First-principles data

At the r²SCAN level, H-decorated O vacancy near the interface of amorphous Al<sub>2</sub>O<sub>3</sub> on amorphous SiO<sub>2</sub> (2.6 Å into the amorphous Al2O3 from interface 1) (remark: one site in one model; a metastable level in HSE06; the glass itself may hold the carrier; the passivant doesn't stay bonded at the defect; includes a wider rearrangement of the stack; its depth differs with its charge; the same calculation in HSE06 missed its lab check) shows a transition level above valence band of amorphous Al2O3 (+3/+2) of 3.45 eV.